tetragonal LaLuS$_{2}$ (P4/mmm, #123)
functional: r²SCAN
ab-plane electron-phonon resistivity at 300 K: 37.14 μΩ-cm
c-axis electron-phonon resistivity at 300 K: 33.21 μΩ-cm
electron-phonon coupling constant λ: 0.920
mean free path l$_{e}$ of conduction electrons at 300 K: 3.178 nm